Calculated properties

## antifluorite magnesium methanide
r²SCAN results
Voigt–Reuss–Hill shear modulus: 88.56 GPa
VRH-averaged elastic modulus E: 204.3 GPa
elastic stiffness constant C<sub>11</sub>: 300.2 GPa
elastic stiffness constant C<sub>12</sub>: -2.68 GPa
elastic stiffness constant C<sub>44</sub>: 60.88 GPa
Poisson's ratio (Voigt–Reuss–Hill average): 0.153

## chromium difluoride dioxide [P2<sub>1</sub>/c], Nb at the Cr position, site fraction 1/8
rVV10 results
net spin magnetisation per cell: 1 μ_B
maximum site-projected spin moment: 0.480 μ_B

## InSbSe2 [R-3m], (10-10) surface, 12.0 Å film
GGA-PBEsol results
theoretical band gap: 0.28 eV

## Li-Pb compound Li<sub>8</sub>Pb<sub>3</sub> [C2/m]
HISS results
near-Fermi-level density of states (DOS, window half-width ≈ 0.4 eV): 0.189 states/eV per atom